DFT results

- TaRu7 (space group P-6m2, No. 187), temperature: 600 K: r2SCAN phonon frequency at which cumulative κ_lat reaches 50% of the total 115 1/cm, phonon frequency at which cumulative κ_lat reaches 90% of the total 192 1/cm
- CrPSe4 (space group C2/m, No. 12): r²SCAN+rVV10 calculated Eg (direct) 0.64 eV
- LaPdScTe3 (space group P2_1/m, No. 11), hole-type charge carriers: HSE06+SOC thermopower at room temperature for a doping level of 1e+18 cm⁻³ -6 uV/K, thermopower at room temperature for a doping level of 1e+19 cm⁻³ 4 uV/K, thermopower at room temperature for a doping level of 1e+20 cm⁻³ 45 uV/K, thermopower at room temperature for a doping level of 1e+21 cm⁻³ 0 uV/K
- Ca2HfO4 (space group Pbam, No. 55), temperature: 300 K: r2SCAN v_median of heat carriers along the axis of largest κ 3.0 km s⁻¹, κ-weighted median phonon lifetime for transport along the most conductive direction 6.2 ps